{"compound": "cubic BaSrPb", "space_group": "F-43m, cubic", "method": "PET-OMAD-S (machine-learned potential)", "polycrystalline longitudinal sound velocity [km s⁻¹]": 2.381, "polycrystalline shear wave velocity [km s⁻¹]": 1.234, "θD from elastic constants [K]": 114.8}
{"compound": "YScS2", "space_group": "P4/mmm", "method": "DFT (PBEsol)", "polycrystalline longitudinal sound velocity [km s⁻¹]": 6.317, "polycrystalline shear wave velocity [km s⁻¹]": 3.440, "θD from elastic constants [K]": 429.0}
{"compound": "monoclinic NaCd2InSeS3", "space_group": "Cm, monoclinic", "method": "DFT (PBEsol)", "polycrystalline longitudinal sound velocity [km s⁻¹]": 3.832, "polycrystalline shear wave velocity [km s⁻¹]": 1.719, "θD from elastic constants [K]": 194.1}
{"compound": "CaF2-type CoSi2", "method": "r2SCAN meta-GGA", "polycrystalline longitudinal sound velocity [km s⁻¹]": 7.867, "polycrystalline shear wave velocity [km s⁻¹]": 4.117, "θD from elastic constants [K]": 590.8, "measured": "Debye temperature 510 K"}
{"compound": "rock-salt YS", "space_group": "Fm-3m", "method": "PET-OMAD-S (machine-learned potential)", "polycrystalline longitudinal sound velocity [km s⁻¹]": 5.518, "polycrystalline shear wave velocity [km s⁻¹]": 2.870, "θD from elastic constants [K]": 350.5, "measured": "longitudinal speed of sound 5794 m/s (NaCl type, polycrystal), transverse speed of sound 3181 m/s (NaCl type, polycrystal), Debye temperature 370 K (from elastic constants, calculated from measured sound velocities, sound velocity)"}
{"compound": "triclinic AgCuZnSiTeSe3", "space_group": "P1, triclinic", "method": "DFT (PBEsol)", "polycrystalline longitudinal sound velocity [km s⁻¹]": 4.073, "polycrystalline shear wave velocity [km s⁻¹]": 2.017, "θD from elastic constants [K]": 235.8}
{"compound": "Lu2Pd2Ge", "space_group": "Immm", "method": "DFT (PBEsol)", "polycrystalline longitudinal sound velocity [km s⁻¹]": 3.842, "polycrystalline shear wave velocity [km s⁻¹]": 1.769, "θD from elastic constants [K]": 221.9}
{"compound": "orthorhombic Ti3TaIr2", "space_group": "Cmmm, orthorhombic", "method": "DFT (PBEsol)", "polycrystalline longitudinal sound velocity [km s⁻¹]": 5.125, "polycrystalline shear wave velocity [km s⁻¹]": 2.685, "θD from elastic constants [K]": 361.9}